Formula; Symmetry; Functional; Result
BiInNbO6; P4_2nm; hybrid DFT (HSE06); calculated fundamental gap including spin–orbit effects 0.00 eV
Ba4Nd2Cu2O9; P-4n2; r2SCAN+U; "maximum sphere-projected spin moment ms without 4f moments 0.58 μB; energy of the most stable non-altermagnetic spin configuration with respect to the most stable altermagnetic one -108 meV per magnetic atom"
Rb2PbSnSb2; P3m1; hybrid DFT (HSE06); "calculated minimum direct energy gap 0.67 eV; calculated fundamental gap including spin–orbit effects 0.31 eV; calculated smallest same-k valence-to-conduction gap with SOC 0.35 eV"
HfCo12B6; R-3m; DFT (r2SCAN); "Co–B nearest-neighbor distance 1.97 angstrom; Hf–B nearest-neighbor distance 2.94 angstrom"
MgRh4Si6; I-42m; DFT (r2SCAN); interband ε2 averaged over 800–2500 nm 18
NaTl2NpBr6; P2_1/c; r2SCAN+U; spontaneous magnetization 0.14 T
CaYPd5Ge2; P4/mmm; DFT (r2SCAN); ρλ product along the least favorable axis 15.8 ×10⁻¹⁶ Ω m²
YPd2Al2; P4/nmm; DFT (r2SCAN); "reflectance at a wavelength of 450 nm 45 %; reflectance at a wavelength of 550 nm 60 %; reflectance at a wavelength of 633 nm 73 %; reflectance at a wavelength of 650 nm 74 %"
GaPSe4; P2_1/c; r2SCAN + SOC; Eg (r2SCAN+SOC) 1.58 eV
orthorhombic Mn2B; Fddd; DFT (r2SCAN); "d ln μ/d ln V of the magnetic moment μ 1.73; bulk modulus (K) 222 GPa"
IrPd2Zn4; I4/mmm; DFT (r2SCAN); formation energy per atom -0.45 eV per atom
V4Mo3Cr; P4/mmm; DFT (r2SCAN); formation energy per atom -0.07 eV per atom
RbGeAs; R3m; hybrid DFT (HSE06); "calculated minimum direct energy gap 0.72 eV; calculated fundamental gap including spin–orbit effects 0.64 eV"
La3Pd4P4; Immm; DFT (r2SCAN); "ε′(633 nm) 4.2; imaginary part of the dielectric function at 633 nm 14"
SrPt2S4; P21/m; DFT (r2SCAN); "hydrostatic pressure coefficient of the energy gap -17.8 meV/GPa; calculated hydrostatic deformation potential of the gap (dE_g/dlnV) 0.99 eV; calculated V(∂Eg^dir/∂V) 1.64 eV; bulk modulus (K) 55.4 GPa"
CaLaRhPd; Amm2; DFT (r2SCAN); formation energy per atom -0.70 eV per atom